With PBE+D3, we obtain for a 2D form of Sn2S3Se [Cm, No. 8] (1-layer) (remark: doubtful) an electron band mass of 0.34 mₑ.